Calculated properties

- electron ionization of gaseous Ir(CO)(PF3) with neutral loss of Ir(PF3) to leave CO⁺ and 2 free electrons: r2SCAN-D4//ωB97X-D3(BJ) (remark: not checked against measurements) 0 K thermochemical threshold energy 16.09 eV
- a free-standing (001) film of 8 cation layers cut from polar orthorhombic (Pca21) Hf0.5Zr0.5O2, polar axis c, Hf and Zr in alternate planes, with 2 H2O taken up on each face and 1 × (H⁺ taken off on the positive face and H⁺ added on the negative face) per 26 Å² cell: HSE06 on r2SCAN+rVV10 geometries (remark: not checked against measurements) surface energy per unit area (mean of both faces, relative to the crystal and free H2O at 0 K) -0.10 J m⁻², energy with respect to the bulk monoclinic (P21/c) phase and isolated H2O at 0 K 45.7 meV per cation, parent bulk phase energy with the monoclinic (P21/c) bulk set to zero 67.1 meV per cation
- the aqueous cleavage of the Si-N bond of Si(NHSiH3)(OH)2-NHSiH3 (a cluster model of silicon nitride) by acid hydrolysis with H3O⁺, 3 further explicit waters, etchant at 1 mol/L, associative path: LC-ωPBE-D3(BJ)/SMD//B3LYP-D4 (remark: this method missed its lab check) complexation free energy at 25 °C (reactant complex minus separated reactants) 24.4 kJ mol⁻¹, Gibbs free energy of the first transition state (Si-O bond formation) relative to the separated reactants at 25 °C 43.0 kJ mol⁻¹, free-energy difference at 25 °C (first intermediate, an adduct, minus separated reactants) 29.3 kJ mol⁻¹, Gibbs free energy of the second intermediate (adduct) relative to the separated reactants at 25 °C 45.1 kJ mol⁻¹, relative free energy ΔG of the adduct INT3 at 25 °C with the separated reactants as reference -5.1 kJ mol⁻¹, ΔG(separated reactants → product complex) at 25 °C -24.8 kJ mol⁻¹
- cation-terminated In0.5Ga0.5As(001) capped with Al2O3, model's 6 Ga atoms bonded to two As and two O in the In0.5Ga0.5As in a stack: PBEsol on HSE06 geometries (remark: atoms' shifts narrowly missed their lab check; one small model of the interface; the alloy is an ordered stand-in) mean Ga 2p chemical shift (initial state) from the average binding energy in the bulk-like In0.5Ga0.5As region -0.46 eV, lowest initial-state shift ΔEB of the Ga 2p level relative to its mean in the interior of the In0.5Ga0.5As -1.00 eV, highest initial-state contribution to the Ga 2p XPS shift from the mean line inside the In0.5Ga0.5As -0.07 eV
- WOF4(ads) → WOF3(ads) + F(ads) on Si-terminated tetragonal WSi2(112): rev-vdW-DF2 (remark: this method puts whole depositions too far uphill) energy change of the surface reaction, each species adsorbed on its own -2.41 eV
- clean silicon (001) 2×1 surface with one gallium atom in the nearest like top-layer site not bonded to the site, reaction GeH4(g) → GeH3* + H* (dissociative adsorption) at the two atoms of one dimer (bare Si and bare Si), periodic surface cell, 2.36 nm²: transition-state theory on r2SCAN+rVV10 (remark: this method missed its lab check on barriers) lg(r/s⁻¹) per free surface site, gas → TS, 1 Torr, 400 °C 2.7, lg(r/s⁻¹) per free surface site, gas → TS, 1 Torr, 600 °C 2.8, lg(r/s⁻¹) per free surface site, gas → TS, 1 Torr, 800 °C 2.9, lg(r/s⁻¹) per free surface site, gas → TS, 1 Torr, 1000 °C 3.0, log10(k/s⁻¹) from the adsorbed state at 400 °C 8.7, log10(k/s⁻¹) from the adsorbed state at 600 °C 9.3
- wurtzite GaN with La on 8.33% of the cation sites, (0001) film at +2% biaxial strain, one quasi-random Ga44La4N48 cell: DFT (r2SCAN) (remark: the same calculation in HSE06 missed its lab check) calculated band gap (counting any defect levels) 1.79 eV
- 3C-SiC [F-43m], vacancy of C next to a vacancy of Si, 3C polytype, charge -1, spin 1/2, about Cs symmetry, nucleus: Si with 4 C at 1.83 to 1.91 Å, 1.83 Å from the atom with the most spin, mean of 2 alike: hybrid DFT (HSE06) (remark: the isotropic part lacks core polarization) isotropic HFCC of ²⁹Si 30.3 MHz, axial spin-dipolar term b of the ²⁹Si A-tensor (A∥ = a_iso + 2b) 0.97 MHz
- non-crystalline In2O3, reaction In-O + H2O → In-OH + H-O of one molecule with one In-O bond, at the bond with the lowest-energy activated complex found: r2SCAN on r2SCAN+rVV10 geometries (remark: barely checked against measurements; a learned potential made the glass; probably about 0.2 eV too low, to judge by coupled cluster on molecules; the search is unsure in glasses with a metal; the molecule may have easier ways to react; the attacked bond doesn't fully break) barrier height from the molecule's lowest-energy configuration adjacent to the bond 0.47 eV
- rhombohedral yttrium oxide fluoride, molybdenum substitutional on yttrium (Mo_Y): hybrid DFT (HSE06) (remark: less sure for a partly filled d or f shell; the host's gap may be too narrow) E(1−/0) - E_VBM 4.83 eV, E_CBM - E(1−/0) 1.80 eV, E(2−/1−) - E_VBM 5.47 eV, E_CBM - E(2−/1−) 1.16 eV
- La3B2N4 [Immm, no. 71], r2SCAN-optimized geometry with lattice parameters a < b < c: r2SCAN + Boltzmann transport with a constant mean free path (remark: not checked against measurements) transverse ordinary magnetoresistance Δρ/ρ0 (three-axis mean, B × mean free path = 100 T·nm) 0.36 %, transverse ordinary magnetoresistance Δρ/ρ0 (three-axis mean, B × mean free path = 1000 T·nm) 15 %, ordinary (orbital) longitudinal magnetoresistance averaged over three axes at a field–mean-free-path product of 100 T nm 0.090 %, ordinary (orbital) longitudinal magnetoresistance averaged over three axes at a field–mean-free-path product of 1000 T nm 5.1 %
- the reaction Ru(cymene)(chd)(g) + 21 CH3OH(g) → Ru(s) + 21 HCHO(g) + 16 CH4(g), chd: 1,3-cyclohexadiene, cymene: p-cymene: ωB97M(2) with measured sublimation enthalpies (remark: the same calculation in ωB97M-V missed its lab check) reaction enthalpy at 298 K 6.75 eV
- H2S adsorbate on Si–CH3-functionalized α-cristobalite SiO2(101) (Si–CH3: 4.9 nm⁻²), non-dissociative adsorption, θ = 0.61 nm⁻²: HSE06-D3//r2SCAN+rVV10 (remark: not checked against measurements) adsorption energy, defined as E(adsorbate/surface) − E(surface) − E(free adsorbate) -0.27 eV
- bare Mo(110) surface, reaction MoO2Cl2 → MoOCl2* + O* at a full inhibitor layer of butylamine (bound by BuNH2 → C4H10N* + ½ H2; 5.9 per nm²), less one molecule per cell,, 1.54 nm² supercell, gas pressure 10 Pa: transition-state theory on r2SCAN+rVV10 (remark: not checked against measurements; from a constrained structure, not a true saddle; the adsorbed precursor is ionized, so this holds only at about one per cell; the top may be a constrained point on the way into the layer; with estimated vibrations) Arrhenius activation energy referenced to the adsorbed state at 400 °C 0.21 eV, log10 of the pre-exponential factor for the reaction from the adsorbed state in s⁻¹ at 400 °C 12.2, log10 of the surface reaction rate constant relative to the adsorbed state, k in s⁻¹, T = 400 °C 10.6
- dissociation of adsorbed CH3C(C)C into adsorbed CH2C(C)C and H on Ni(111): harmonic transition-state theory on r2SCAN+rVV10//rev-vdW-DF2 (remark: the same calculation in rev-vdW-DF2 missed its lab check on barriers) lg(k_fwd/s⁻¹) at 200 °C -0.8, lg(k_fwd/s⁻¹) at 300 °C 1.5, lg(k_fwd/s⁻¹) at 400 °C 3.2, log10 of the reverse rate coefficient in s⁻¹ per surface site at 300 °C, for unit coverages of the reacting species 7.4
- bcc Nb(110) / bcc Mo(110) junction, listed bottom to top, strain ≤ 2.4%, close-packed rows parallel: RPBE (remark: the same calculation in r2SCAN missed its lab check; an idealized interface) Nb/Mo work of adhesion, Nb lower and Mo upper 4.89 J m⁻²
- layered hexagonal (held flat) Al0.67Sc0.33N with In on 8.33% of the cation sites, stress-free, one quasi-random Al28Sc16In4N48 cell: r2SCAN+rVV10 effective coordination number of aluminum 4.5, mean Al bond length 1.979 Å, effective coordination number of scandium 4.8, mean Sc bond length 2.119 Å, effective coordination number of indium 4.8, mean In bond length 2.173 Å
- Cu2O(100) with 5.6 bridging OH per nm² (a model of copper's native oxide), pyridine adsorbed, 1.43 nm² cell: transition-state theory on optB88-vdW//r2SCAN+rVV10 (remark: not checked against measurements) Arrhenius E_des for intact molecular desorption at 250 °C 0.67 eV, lg(k_des/s⁻¹), molecular desorption, T = 150 °C 8.2, lg(k_des/s⁻¹), molecular desorption, T = 250 °C 9.8, lg(k_des/s⁻¹), molecular desorption, T = 350 °C 10.8, lg(k_des/s⁻¹), molecular desorption, T = 450 °C 11.5
- fluorinated wurtzite ZnO(0001), with 5.6 bridging F per nm², etch step *ZnF + HCl(g) → *ZnF-Cl + H (on 1 F) (HCl splitting its H-Cl bond), at a site with one O that starts bonded to Zn at 1.94, Zn at 2.01, Zn at 2.04 and Zn at 2.05 Å, 1.08 nm² cell: RPBE//r2SCAN+rVV10 (remark: not checked against measurements; the polar slab has an unscreened field) product energy minus the sum of the isolated reactant energies -0.53 eV
- the gas-phase dissociative ionization e⁻ + VF5 → VF4 + F⁺ + 2 e⁻: B2GP-PLYP-D3(BJ)//ωB97X-D3(BJ) (remark: not checked against measurements; a structure keeps a stray imaginary mode) 0 K thermochemical threshold energy 20.22 eV
- layered hexagonal (held flat) Al0.67Sc0.33N with B on 8.33% of the cation sites, stress-free, one quasi-random Al28Sc16B4N48 cell: r2SCAN+rVV10 effective coordination number of aluminum 4.1, mean Al bond length 1.944 Å, effective coordination number of scandium 4.6, mean Sc bond length 2.107 Å, effective coordination number of boron 2.7, mean B bond length 1.497 Å
- [CrO2Cl2(OH)]− in water, singlet trigonal-bipyramidal complex: ωB97M-V/SMD//B3LYP-D4 with no outer waters highest occupied MO energy -10.235 eV, orbital energy of the possibly diffuse LUMO -1.962 eV, solvation energy from a continuum solvent model -202.2 kJ mol⁻¹, dipole moment μ about the centre of mass 0.83 D
- CaGe [Cmcm, no. 63], r2SCAN cell and atomic positions, with b > a > c: r2SCAN + spin-orbit coupling + Boltzmann transport with a constant relaxation time (remark: the same calculation in r2SCAN missed its lab check on Hall coefficients for a constant mean free path; the mean Hall coefficient's sign depends on the scattering that is assumed; so anisotropic that a polycrystal's value can lie far from the mean) low-field ordinary Hall constant at 295 K for a field applied along the a direction (positive if hole-like) -5.18 ×10⁻¹⁰ m³/C, ordinary Hall effect (OHE) coefficient in a weak b-axis magnetic field at 295 K (negative for electrons) 11.0 ×10⁻¹⁰ m³/C, normal Hall coefficient at 295 K in a weak magnetic field parallel to c (negative for n-type conduction) 2.81 ×10⁻¹⁰ m³/C, ordinary ⟨RH⟩ (295 K, B → 0, orientation average) 2.89 ×10⁻¹⁰ m³/C
- C-on-B substitutional defect paired with a neighbouring H adatom in unsupported monolayer h-BN: hybrid DFT (HSE06) (remark: such sites, shapes and spins missed their lab check) net Bader charge of C in the 0 charge state 1.05 e, H–C bond length to the nearest neighbor (q = 0) 1.10 Å, net Bader charge of H in the 0 charge state 0.00 e, net spin magnetic moment (q = -1) 1 Bohr magnetons, C–N bond length to the nearest neighbor (q = -1) 1.38 Å, net Bader charge of C in the -1 charge state 1.19 e